PrFeCo3Si4 in I4/mmm was studied in r2SCAN meta-GGA, where its density equals 6.81 g/cm³ and its states at Fermi level equals 0.353 per eV per atom.

Within r2SCAN+rVV10, Cs6Te2BrCl in P4mm is found to have a volume of 49.5 Å³/atom.

Within DFT (PBE), Re2B3 in P63/mmc is found to have a net magnetic moment of 0.00 μB/atom.

double perovskite Ba2CdTeO6 was studied in DFT (PBE), where its formation energy equals -1.90 eV/atom.

Li2AuF5 in I4/mcm was studied in r2SCAN meta-GGA, where its density equals 4.32 g/cm³, its energy above competing phases equals 85 meV/atom and its cohesive energy equals 3.52 eV/atom.

PbO in Pmmn was studied in HSE06 hybrid DFT, where its calculated band gap equals 1.97 eV. When PbO (phase not stated) is measured, the band gap is 2.8 eV.

Within r2SCAN+rVV10, NiSe4S2Br2 in P-1 is found to have a volume of 25.3 Å³/atom.

Cs3NiO4 in I-42m was studied in r2SCAN meta-GGA, where its calculated least direct gap equals 0.69 eV.

Mn2FeSiO5 in P-1 was studied in r2SCAN+U, where its formation energy equals -2.19 eV/atom.

Within r2SCAN+rVV10, Y3SbTe2Cl2 in Cmmm is found to have a calculated excess of a free layer's least direct gap over its band gap of 0.48 eV, a depth of a free layer's highest filled level below the vacuum's of 5.19 eV, a step in the vacuum level across a free layer of 0.00 eV, a calculated excess of a free layer's band gap over the crystal's of 0.04 eV and a net moment of a free layer of 0 μB per nm².

CsCoWCl6 in P-6m2 was studied in r2SCAN+U+rVV10, where its calculated band gap equals 2.76 eV.

Within HSE06 hybrid DFT, TaCBr in P3m1 is found to have a calculated band gap of 2.28 eV.

Within r2SCAN meta-GGA, BaMnP2 in Imm2 is found to have a largest atomic moment of 3.70 μB, a magnetisation of 0.00 T, a size of the spin polarisation at Fermi level of 0.0 % and a lead of parallel spins over the best other order of -544 meV per magnetic atom.

NiSn(BO3)2 in R-3 was studied in r2SCAN meta-GGA, where its density equals 5.19 g/cm³, its energy above competing phases equals -30 meV/atom and its cohesive energy equals 5.84 eV/atom.

TlCuMnO2 in Ima2 was studied in a study of an altermagnet's splitting in HSE06 (with r2SCAN's k-mesh correction) (remark: from a coarse k-mesh), where its mean altermagnetic splitting in HSE06 equals 0.055 eV.

Fe2TeO6 in Cm was studied in r2SCAN+rVV10, where its formation energy equals -1.43 eV/atom.

Within r2SCAN meta-GGA, NaZnGa in Cmcm is found to have a formation energy of -0.12 eV/atom.

orthorhombic CaTiO3 was studied in DFT (PBE), where its calculated band gap equals 2.40 eV. Experiment gives CaTiO3 (Pnma) a band gap of 3.6 eV (orthorhombic).

Within HSE06 hybrid DFT, BeF2 in I-4m2 is found to have a calculated band gap of 10.11 eV.

Within r2SCAN+U, SrCuFe2O5 in Cmcm is found to have a density of 5.67 g/cm³ and an energy above competing phases of 54 meV/atom.

Within r2SCAN meta-GGA, SrScCl5 in P21/c is found to have a volume of 27.6 Å³/atom.

Within r2SCAN meta-GGA, SrLaMgOsO6 in R3 is found to have a density of 7.23 g/cm³, an energy above competing phases of -18 meV/atom and a cohesive energy of 5.96 eV/atom.

Within r2SCAN+U, FeBrF2 in C2221 is found to have a largest atomic moment of 3.93 μB, a magnetisation of 0.00 T and a lead of parallel spins over the best other order of -111 meV per magnetic atom.

Lu2VW2Si4 in P21/c was studied in DFT (PBE), where its bulk modulus equals 163 GPa.